Simulation summary

Sb6Se2Te7 in C2/m, no. 12, neutral Sb self-interstitial (Sb_i), supercell size: 30 atoms, reference: pure elements by r2SCAN+D4 (remark: doubtful: it includes the strain energy of another functional's geometry) => energy of formation 1.80 eV